orthorhombic Zn₂Cl₃Br (Pmm2), selenium dopant on a chlorine site (site 3 of 3), 1 in 12 | r²SCAN+D4 | M_tot per cell: 1 μB | highest spin moment of any atom: 0.540 μB
trigonal GaAl₅As₅Sb (P3m1), neutral antisite arsenic on the aluminum sublattice (site 1 of 5), 48-atom cell | vdW-DF-cx | M_tot per cell: 0.000 μB | highest spin moment of any atom: 0.000 μB
trigonal Hf₂ZrSnSe₈ (P3m1), bromine dopant on a selenium site (site 3 of 8), 1 in 24 | DFT-LDA (remark: doubtful) | M_tot per cell: 0.006 μB | highest spin moment of any atom: 0.001 μB
orthorhombic Ba₂VN₃ (Cmcm), neutral vanadium vacancy, 36-atom cell | DFT (PBEsol) | M_tot per cell: 5 μB | highest spin moment of any atom: 0.968 μB
Fr2PtH2 (I4/mmm), Co substituting for Pt, 1 in 5 | DFT (PBEsol) | M_tot per cell: 1 μB | highest spin moment of any atom: 1.027 μB
hexagonal LaH₃O₃ (P6₃/m), neutral lithium interstitial, 28-atom cell | WC | M_tot per cell: 0.999 μB | highest spin moment of any atom: 0.086 μB
orthorhombic Y₂ScInN₄ (Pmm2), neutral yttrium vacancy (site 2 of 2), 32-atom cell | HSE06 hybrid DFT (remark: doubtful) | M_tot per cell: 0.250 μB | highest spin moment of any atom: 0.410 μB
monoclinic NaY₂AgSe₄ (P2/m), neutral antisite silver on the selenium sublattice (next to 1 Ag, 2 Na and 3 Y), 32-atom cell | r2SCAN meta-GGA (remark: doubtful: the moment doesn't fit the electron count, so bands are partly filled on this k-mesh) | M_tot per cell: 0.619 μB | highest spin moment of any atom: 0.076 μB
Heusler Co₂MnGa | r²SCAN-L | M_tot per cell: 33.02 μB | highest spin moment of any atom: 2.750 μB [experimental value: ordered moment = 3 μB (L21, for Mn)]
cubic AgBC₄N₄ (P4̄3m), zinc dopant on a boron site, 1 in 4 | DFT (PBEsol) | M_tot per cell: 1 μB | highest spin moment of any atom: 0.137 μB
t-HfO₂, iron dopant on a hafnium site, 1 in 16 | r2SCAN meta-GGA | M_tot per cell: 4 μB | highest spin moment of any atom: 3.226 μB
monoclinic Ta₂SnO₆ (C2/c), iron dopant on a tin site, 1 in 4 | DFT (PBEsol) | M_tot per cell: 4 μB | highest spin moment of any atom: 3.268 μB